Mg7ZnSeTe7 [Pmm2] / HSE06 hybrid DFT / ΔE_f -1.02 eV per atom
La2PuB6C3 [R-3m] / PET-OMat-S (machine-learned potential) (remark: not the ground state) / ΔE_f -0.42 eV per atom
Hf2TiCrC4 [C2/m] / r2SCAN meta-GGA / ΔE_f -0.74 eV per atom
TiTaW [P3m1] / HSE06 hybrid DFT (remark: doubtful: it includes the strain energy of another functional's geometry) / ΔE_f -0.02 eV per atom
K2PdNiH6 [P-3m1] / PET-OMat-S (machine-learned potential) / ΔE_f -0.22 eV per atom
HfGeSi2O8 [Cmm2] / r2SCAN meta-GGA / ΔE_f -2.70 eV per atom
YRhAu2 [I-4m2] / r2SCAN+SOC (remark: doubtful: it includes the strain energy of another functional's geometry) / ΔE_f -0.68 eV per atom
GeBiGaTe4 [R3m], 2D slab, 1L / DFT-LDA (remark: doubtful: it includes the strain energy of another functional's geometry) / ΔE_f -0.10 eV per atom
Mg2Zr2PdPt3 [Imm2] / DFT (PBEsol) / ΔE_f -0.87 eV per atom
PdPt2Sb2 [R-3m] / HSE06 hybrid DFT (remark: doubtful: it includes the strain energy of another functional's geometry) / ΔE_f -0.55 eV per atom
CdZn4SSe4 [I-4m2] / HSE06 hybrid DFT / ΔE_f -0.86 eV per atom
ordered MgS0.2Se0.8 [Immm] / PET-OMat-S (machine-learned potential) / ΔE_f -1.27 eV per atom
RbYTlInI6 [R3] / r2SCAN meta-GGA / ΔE_f -1.39 eV per atom
Cs2PbF6 [P-3m1] / DFT-LDA (remark: doubtful: it includes the strain energy of another functional's geometry) / ΔE_f -2.60 eV per atom
VNiGa [P6_3/mmc] / r2SCAN meta-GGA / ΔE_f -0.29 eV per atom
Na3BaSr2AsSb2 [Amm2] / WC (remark: doubtful: it includes the strain energy of another functional's geometry) / ΔE_f -0.94 eV per atom